Computed values

ZrVP (space group Pnma), (100) face, 9.8 Å film | r²SCAN | density of states within about 0.2 eV of the Fermi energy: 0.609 states/eV per atom